First-principles data

At the HSE06 on r2SCAN geometries level, an O atom (bonded to 2 In and 2 Ga; 3.48 Å from the defect) at interstitial H (charge -1; as a hydroxyl; nearest metals Ga at 2.5 Å, In at 2.6 Å, Ga at 2.8 Å, In at 3.2 Å and In at 3.3 Å) in amorphous indium-gallium oxide (1:1 In:Ga) (remark: such values missed their lab check; a learned potential made the glass; metals trap two of the electrons, and in HSE06 such forms are almost never as stable as charge +1) shows a C_Q(¹⁷O) of 2.10 MHz.
At the HSE06 on r2SCAN geometries level, an O atom (bonded to 1 In, 1 Ga and 1 Zn; 2.79 Å from the defect) at an O vacancy holding two H (charge +2; as one H on metal and a hydroxyl; the missing O was bonded to 1 In, 1 Ga and 2 Zn; nearest metals Ga at 1.9 Å, Zn at 2.1 Å, Zn at 2.5 Å, In at 2.6 Å and Ga at 3.5 Å) in amorphous InGaZnO4 (cooled at 3 K/ps) (remark: such values missed their lab check; a learned potential made the glass; includes a lasting rearrangement of the glass) shows a C_Q(¹⁷O) of 5.48 MHz.